Calculated properties

Pd2GeSi [Pmn21, No. 31], (100) surface, 5.1 Å film; PBE (remark: doubtful: it includes the strain energy of another functional's geometry); surface formation energy: 1.25 J m-2